Calculated properties

With PBEsol ΔSCF on r2SCAN+rVV10 geometries, we obtain for a surface Ru atom (bonded to O and 9 Ru, and to I of the adsorbate; 1.1 Å below the adsorbate-free surface's top heavy atom; one of 3 alike) beside intact adsorbed TiI4 on Ru(0001), with a quarter layer of O in hcp hollows (2×2) (coverage 0.99 per nm²) (remark: its lab check passed, but had no case like this; partly dissociated, with a bond stretched by over 18%; at best metastable, as a reacted form is lower; a bond of the surface opens) a Ru 3d5/2 core-level binding energy (CLBE, Fermi-level reference, aligned to one measured peak) of 280.12 eV and a XPS chemical shift of Ru 3d5/2 from the substrate component of 0.13 eV.

With PBEsol on r2SCAN geometries, we obtain for Si substituting for Ir at the (110) antiphase boundary in IrAl (Pm-3m) (shift vector 1/2[1-11], laterally offset from the ideal fault structure) (remark: not checked against measurements) a segregation energy at the site closest to the fault plane (negative = bound) of -1.156 eV.

With HSE06 on r2SCAN geometries, we obtain for a Ga atom (neighbours O at 1.85, 1.91 and 1.92 Å; nearest metal Zn at 2.86 Å; 1.63 Å from the defect) with the most spin in its sphere at an O vacancy (charge +1; the missing O was bonded to 3 Ga; nearest metals Ga at 1.6 Å, Ga at 2.7 Å, Ga at 2.8 Å, Ga at 3.1 Å and Ga at 3.4 Å) in a-GaZnO (Ga:Zn = 5:1) (remark: not checked against measurements; a learned potential made the glass; this method's Ga and In couplings were 30 to 70% too small in two measured radicals; the isotropic part lacks core polarization; this form is never the stable one in HSE06) a ⁶⁹Ga isotropic hyperfine coupling constant of 4064 MHz, a gallium-69 principal hyperfine value of least magnitude of 3979 MHz, an intermediate-magnitude principal component of the gallium-69 hyperfine interaction of 3980 MHz and a ⁶⁹Ga hyperfine principal value (largest in magnitude) of 4235 MHz.

Calculations on Co(C2H4)Cl* dissociation into CoCl* and C2H4* on the Al/Co-terminated CoAl(110) surface with harmonic transition-state theory on rev-vdW-DF2 (remark: this method missed its lab check on barriers) yield a log10 of the forward rate coefficient in s⁻¹ at 200 °C of 8.5, a log10 of the forward rate coefficient in s⁻¹ at 300 °C of 9.4 and a log10 of the forward rate coefficient in s⁻¹ at 400 °C of 10.1.

With r2SCAN+rVV10, we obtain for the band of the O-H stretch of weakly hydrogen-bonded OH bonded to Si (one mode per cell) at the reacting site before the step O-H* + SiH3(NiPr2) → O-SiH3* + HNiPr2 on OH-terminated α-cristobalite SiO2(101) with 4.9 single Si-OH groups per nm² (cell area 1.6 nm²) (remark: not checked against measurements) an infrared band strength per cell for out-of-plane polarisation of 18 km/mol.

With r2SCAN on HSE06 geometries, we obtain for a C atom occupying an O lattice site (CO) in corundum (Al2O3) (charge -1, spin 1/2, about C2 symmetry, nucleus: Al with 1 C at 1.88 Å and 5 O at 1.88 to 2.06 Å, 1.88 Å from the atom with the most spin, mean of 2 alike) (remark: the isotropic part lacks core polarization) an a_iso(²⁷Al) of -17.5 MHz and a ²⁷Al anisotropic hyperfine constant b (A∥ = a + 2b) of 3.44 MHz.

With HSE06, we obtain for polar orthorhombic (Pca21) Hf0.5Zr0.5O2 with Ti on 12.5% of the cation sites (stress-free, one quasi-random Hf14Zr14Ti4O64 cell, single domain, axis 1 the long one and 3 along the polarization as counted from fluorite) (remark: not checked against measurements; functionals disagree widely) a d33,f with in-plane substrate clamping, along c of -9.17 pm/V.

Calculations on Al(C2H5)2Br* -> Al(C2H5)2* + Br* on γ-TiAl(110) with Al termination with RPBE//rev-vdW-DF2 (remark: a reactant or product has no intact minimum; further bonds break past the saddle) yield an ETS − EIS, with the adsorbed reactant as initial state of 0.16 eV and a transition-state energy referenced to the vapour-phase reactant of -0.30 eV.

With transition-state theory on optB88-vdW//r2SCAN+rVV10, we obtain for the reaction O-H* + HfCl4 → O-HfCl3* + HCl at a full inhibitor layer of acetic acid (bound by AcOH + OH* → C2H3O2* + H2O; 3.8 per nm²), less one molecule per cell, on disordered RuO2 layer on Ru(0001), with 3.8 OH per nm² (a model of ruthenium's native oxide) (lateral cell area 1.57 nm², under 10 Pa of gas) (remark: not checked against measurements; from a constrained structure, not a true saddle; its electronic state is in doubt; one patch of a glass that a learned potential made; other bonds change too; the reference layer relaxed to a lower form; the true top may be higher; with estimated vibrations) a lg(r_net / s⁻¹) per site, competing pathways excluded, T = 150 °C of 4.2, a lg(r_net / s⁻¹) per site, competing pathways excluded, T = 250 °C of 4.1 and a lg(r_net / s⁻¹) per site, competing pathways excluded, T = 350 °C of 4.1.

With LAK on r2SCAN geometries, we obtain for an O atom (bonded to 1 In and 2 Ga at 1.84 to 2.16 Å) in a-InGaO (In:Ga = 3:1) (pristine structure from quench run 2) (remark: such values missed their lab check; a learned potential made the glass) a ¹⁷O NMR quadrupolar coupling parameter C_Q of 5.05 MHz.

With CCSD(T)//ωB97X-D3(BJ), we obtain for the gas-phase addition pathway from MoOCl3 + HCl to Mo(OH)Cl4 (remark: not checked against measurements) a H(products) − H(reactants) at 298 K of 25.4 kJ/mol.

Calculations on N2H4 adsorbed on bare rutile TiO2(110) (coverage 0.87 per nm², intact) with RPBE-D3//r2SCAN+rVV10 (remark: depends on the slab's thickness) yield an adsorption energy (negative if bound) of -1.67 eV.

With PBEsol, we obtain for TiO2 in the rutile structure with Si occupying 1 of the Ti sites in 8 formula units (biaxially strained (110) film, ε = +2%, space group P1) (remark: not checked against measurements; for one orientation of the dopants) a lowest zone-center optical phonon frequency of the 24-atom cell without LO-TO splitting of 34 1/cm and a maximum optical phonon frequency at Γ (24-atom cell, LO–TO splitting neglected) of 796 1/cm.

Calculations on an isolated neutral B–In atom pair (spin-polarized (unrestricted), lowest state found) with scalar-relativistic LDA (remark: unlike r2SCAN's) yield a 2M_S at R = 0.35 Å of 0.00.

Calculations on HF adsorbed on Co/Si-terminated CoSi(100) with rev-vdW-DF2 yield a length of the F–H bond in the adsorbed state of 0.95 angstrom.

Calculations on a P atom occupying an O lattice site (PO) in InGaZnO4 (P2/m) (cation-ordered structure, O site coordinated by 2 Ga + 2 Zn, average distance 2.03 Å, total magnetic moment 0 μB for q = +1 and 1 μB for q = 0, metastable configuration for q = +1) with r2SCAN (remark: one charge is never the lowest (negative U); one vibration describes it poorly; such barriers missed their lab check, and real ones can be far lower) yield an electron capture barrier Eb (classical, CCD, initial charge state q = +1) of 0.41 eV and a height of the crossing point above the initial-state minimum in the configuration coordinate diagram, hole capture at q = 0 of 0.02 eV.

With ωB97M-V/SMD//B3LYP-D4, we obtain for the cleavage of the Si–O bond in the Zr silicate model cluster Si(OH)3-OZr(OH)3 by aqueous OH⁻ (3 extra explicit H2O, [etchant] = 1 M, associative pathway) (remark: this method missed its lab check; the metal has fewer neighbors than in many solids, so may react far more easily than its film; the metal may hold too few waters; forms with a further bridge, which can be much lower, were left out) a ΔG‡ at 25 °C (maximum rise in G from the reactants or any prior minimum) of 76.5 kJ/mol and a log10 of the Eyring rate constant per bond (s⁻¹) at 25 °C and 1 M etchant of -0.6.

With RPBE//r2SCAN+rVV10, we obtain for the reaction Zn (adatom) + In (top layer) → Zn (top layer) + In (adatom) (an adatom's exchange into the top layer) on clean InN(10-10) (1.61 nm² cell) (remark: not checked against measurements) a reaction energy ΔE of -0.81 eV.

Calculations on GaAs:S (F-43m, [S] = 1.4×10²¹ cm⁻³, 6.25% of the As sublattice) (periodic charge-neutral doping, pristine r2SCAN lattice constants, SOC not included) with LAK on r2SCAN geometries (remark: not checked against measurements) yield a ΔE_VBM (doped minus undoped, host cores aligned) of -0.149 eV, a spectral weight PKm(k) of the valence band edge state of 95 %, a S character of the VBM of 2.4 %, a CBM energy of the doped crystal relative to the pristine CBM, after alignment at the host cores of -0.274 eV, a Bloch spectral weight of the CB edge of 91 % and a sulfur character of the conduction band edge of 4.5 %.

With r2SCAN-D4//ωB97X-D3(BJ), we obtain for gaseous WCl5(NCO) (name: pentachloro(isocyanato)tungsten) (remark: not checked against measurements) a vertical ionization energy of 10.31 eV, an adiabatic ionization energy of 9.91 eV, a vertical first electron affinity of 3.51 eV, an electron affinity E(optimized neutral) − E(optimized anion) of 3.77 eV and a negative-ion vertical detachment energy of 3.85 eV.

With r2SCAN, we obtain for an ordered alloy with B on 1 of 8 Al sites in AlN (P63mc) (wurtzite structure, neutral Al7BN8 cell of symmetry P3m1, in tension along [0001], other stresses relaxed) (remark: past the peak, where the crystal may have given way) a deformation energy ΔE at 9.1% strain in tension of 86.9 meV/atom.

Calculations on a Mo atom (in ClMoO2; bonded to 2 O and Cl, and to O and F of the surface) of reacted MoO2Cl2 (split into ClMoO2 (on F, O and Zn) and Cl (on Zn)) on fluorinated wurtzite ZnO(10-10), with 11.9 F per nm² (coverage = 0.75/nm2) with r2SCAN ΔSCF on r2SCAN+rVV10 geometries (remark: its lab check passed, but had no case like this; the surface is metastable, as it has a lower form; its calibration, in a metal, may not carry over; other products may be lower; less sure, as electrons probably drifted into a level that the hole pulls down; functionals disagree widely; less sure for a transition metal in a compound) yield a Mo 3d5/2 BE (vs. E_vac of the adsorbate-free surface, one-point calibration to experiment) of 239.25 eV.

With rev-vdW-DF2//r2SCAN+rVV10, we obtain for SiMe3(NMe2) adsorbed on bare Si0.5Ge0.5(100), with buckled dimers (p(2×2)) (coverage 0.82 per nm², intact) (remark: the same calculation in r2SCAN+rVV10 missed its lab check; one random arrangement of the alloy) an adsorption energy (negative if bound) of -1.39 eV.

Calculations on a defect pair of a Ni interstitial and a substitutional B atom (Ni_i–B_Si) in diamond cubic Si (total magnetization (μB): 1 for q = 0, 0 for q = -1) with DD-r2SCAN (remark: from an extrapolated curve; such barriers missed their lab check, and real ones can be far lower) yield a height of the crossing point above the initial-state minimum in the configuration coordinate diagram, hole capture at q = -1 of 0.14 eV.

With B2GP-PLYP-D3(BJ)//ωB97X-D3(BJ), we obtain for dissociative electron capture by gaseous IrS3 to give IrS2⁻ and atomic sulfur (remark: not checked against measurements) an Eth (thermochemical, 0 K) of 0.64 eV.

Calculations on the bimolecular surface reaction of N(CH3)2 and NH3 adsorbates to HN(CH3)2 and NH2 adsorbates on the (110) face of molybdenum with optB88-vdW//rev-vdW-DF2 (remark: not checked against measurements) yield a reaction energy relative to isolated adsorbed species, without coadsorbate interactions of -0.10 eV.

Calculations on polar orthorhombic Hf0.5Zr0.5O2 (S.G. 29, Pca21), 1.56% O site vacancies, uncompensated ((001) layer biaxially strained by -2%, one Hf16Zr16O63 quasirandom cell, no configurational averaging) with r2SCAN (remark: not checked against measurements) yield an a lattice parameter of 5.158 angstrom, a lattice parameter b of 4.951 angstrom and a c lattice parameter of 5.138 angstrom.

With transition-state theory on r2SCAN+rVV10, we obtain for the reaction O-H* + Hf(NMe2)4 → O-Hf(NMe2)3* + HNMe2 (Hf(NMe2)4 = tetrakis(dimethylamido)hafnium) at a full inhibitor layer of chlorotrimethylsilane (bound by SiMe3Cl + H* → SiC3H9* + HCl; 2.5 per nm²), less one molecule per cell, on a-HfO2 (6.7 OH/nm²) (lateral cell area 1.19 nm², under 10 Pa of gas) (remark: not checked against measurements; from a constrained structure, not a true saddle; one patch of a glass that a learned potential made; with estimated vibrations) a lg(r_net / s⁻¹) per site, competing pathways excluded, T = 150 °C of 4.1, a lg(r_net / s⁻¹) per site, competing pathways excluded, T = 250 °C of 4.1 and a lg(r_net / s⁻¹) per site, competing pathways excluded, T = 350 °C of 3.6.

With RPBE//rev-vdW-DF2, we obtain for CH3NC(CH3)NCH2/Ir(111) (remark: the same calculation in rev-vdW-DF2 missed its lab check on binding energies) a harmonic free energy of adsorption at 10 Pa and 200 °C of -0.07 eV, a harmonic free energy of adsorption at 10 Pa and 300 °C of 0.24 eV and a harmonic free energy of adsorption at 10 Pa and 400 °C of 0.55 eV.

With PBE0-D3(BJ)//ωB97X-D3(BJ), we obtain for gaseous CuS⁺ (triplet, cation of: copper monosulfide) (remark: the singlet is spin-contaminated, so the true gap is probably about twice this) an electronic energy of the singlet state with respect to the triplet state of 0.36 eV.

Calculations on wurtzite AlN alloyed with Mg and Si at 8.33% and 8.33% of the cation sites, respectively (stress-free, single Al40Mg4Si4N48 special quasirandom structure, lowest-barrier path found without constraints for polarization reversal in 48 formula units) with LDA (remark: not checked against measurements) yield a polarization switching barrier of 87.4 meV per formula unit.

With DD-PBE0 on r2SCAN geometries, we obtain for an extra Ru atom in organosilicate glass (SiCOH) with CH2 as a quarter of its bridges (+1 charge state, Fermi level at the middle of the gap, averaged over supercells using the most stable site in each) (remark: not checked against measurements; the glass is a bond-switching model) a formation energy with μ_Ru set to the energy of an isolated Ru atom of -1.23 eV.